Simulation summary

[DFT (r2SCAN)] ZnPd4Co (#123), P = 12 GPa: cell volume per atom = 13.2 Å³ per atom
[DFT (r2SCAN)] Pt2BaSi (#194): cell volume per atom = 22.8 Å³ per atom
[PET-OMat-S (machine-learned potential)] PbRhSrBa (#160): cell volume per atom = 41.1 Å³ per atom
[DFT-PBEsol] NiPt2Co3Mo2 (#119): cell volume per atom = 12.5 Å³ per atom